DFT results

compound; symmetry; system; theory; remark; result; expt.
ZrCuSiAs; P4/nmm; neutral Cu on the As site, pure-element reservoirs, 32-atom supercell; MACE-MPA-0 (machine-learned potential); -; defect formation energy 1.53 eV; -
Na4SbVAs4; I222; (010) face, 7.0 Å slab; PBE; -; ionization energy 3.75 eV; -
HfTi3Si8; Amm2; neutral Ti monovacancy (site 2 of 2), pure-element reservoirs, 36-atom supercell; r²SCAN+rVV10; doubtful: it includes the strain energy of another functional's geometry; defect formation energy 3.17 eV; -
Mg5S3Se2; R3m; (11-20) face, 8.2 Å slab; PBEsol; -; electron affinity 3.38 eV; -
Cs2PdI6; Fm-3m; neutral Cs vacancy, 36-atom cell, from the pure elements; PBEsol; -; defect formation energy 4.05 eV; -
SnGe2; Cm; -; LDA; doubtful: it includes the strain energy of another functional's geometry; energy of formation 0.05 eV/atom; -
Na4Au2SbAs; Amm2; -; revPBE+D3(BJ); doubtful: the gap is so narrow that the bands may be inverted; hole mass (harmonic mean over directions) 0.206 m_e; -
Al3PAs2; P3m1; (11-20) face, 6.0 Å slab; PBE; -; electron affinity 5.06 eV; -
MgZnO2; Amm2; B substitutional on Zn (site 3 of 3), sublattice concentration 1/6; PBEsol+D3(BJ); doubtful: it includes the strain energy of another functional's geometry; substitution energy 2.28 eV; -
zincblende GaSb; -; (110) face, 11.0 Å slab; PBE; -; electron affinity 4.06 eV; electron affinity = 4.06 eV (single crystal, (110) face, photoelectric threshold minus gap)
K2AlInTe4; I-42m; -; PBE+D3(BJ); -; "longitudinal speed of sound in a polycrystal 2.980 km/s; transverse speed of sound in a polycrystal 1.758 km/s; elastic Debye temperature 181.9 K"; -
HfZrO4; P21/c; (001) face, 8.0 Å slab; HSE06@PBE; -; calculated smallest direct gap 5.170 eV; -
NiAgAl2; R3m; -; MACE-MPA-0 (machine-learned potential); -; "elastic constant C44 35.41 GPa; Poisson's ratio (Hill average) 0.350; longitudinal speed of sound in a polycrystal 4.947 km/s; transverse speed of sound in a polycrystal 2.374 km/s; elastic Debye temperature 321.9 K"; -
Ba4Nb2O9; P63/m; -; PBEsol; -; "lattice constant a 6.037 Å; lattice constant c 16.44 Å"; -
PbCdS2; R-3m; (10-10) face, 6.9 Å slab; PBE+D3(BJ); -; ionization energy 5.47 eV; -
TiSi; Cmmm; Sc substituting for Ti, 1 in 16; PBEsol; -; substitution energy 0.27 eV; -
Mn3Pt; P63/mmc; (0001) face, 4.0 Å slab; r2SCAN; doubtful; surface energy 2.71 J/m2; -
Ge7C; P-43m; -; MACE-MPA-0 (machine-learned potential); -; bulk modulus 78 GPa; -
KF; Fm-3m; (001) surface, 10.6 Å film; PBE; doubtful: it includes the strain energy of another functional's geometry; surface energy 0.15 J/m2; -
GeSi11; Pmm2; neutral H in an interstitial position, periodic cell with 24 atoms; SCAN; doubtful; "net spin moment of the cell 0.283 μB; largest spin moment on one atom 0.027 μB"; -
TiWO5; Pmn21; -; PBE; -; mean electron mass 0.81 m_e; -
ilmenite CdSnO3; R-3; (0001) surface, 10.0 Å film; PBE; doubtful: it includes the strain energy of another functional's geometry; surface energy 0.63 J/m2; -
InGaPSb; P3m1; Pb substitutional on Ga, biaxially strained by +2% in the ordered crystal's own (0001) plane, 1 out of 9; PBEsol; -; density of states within about 0.4 eV of the Fermi level 0.197 states/eV per atom; -
PbSiCS; R3m; freestanding sheet, 2-layer stack; PBE+D3(BJ); doubtful; ionization energy 4.29 eV; -